Computed values

substrate-free TiO₂ film (tetragonal rutile, P42/mnm) with (110) orientation and 4 layers of cations, unpassivated
functional: one-shot HSE06 on r²SCAN+rVV10 orbitals and geometries
remark: not checked against measurements; one-shot gaps come out too wide in this compound; the k-mesh can miss a band edge
electron affinity (from the bulk band edge, mean of both faces): 4.34 eV